Calculated properties

compound  space group  system  method  remark  κ_lat(300 K) at a defect concentration of 1×10²¹ cm⁻³ [W/(m K)]
4H-silicon carbide  No. 186  zinc interstitial, 4H polytype, neutral, averaged over directions  PBEsol (partly with r2SCAN force constants) + T-matrix and Boltzmann transport  the same calculation in r2SCAN missed its lab check; rough, as it's largely extrapolated to long waves; from a small supercell, whose images affect the defect strongly  53.3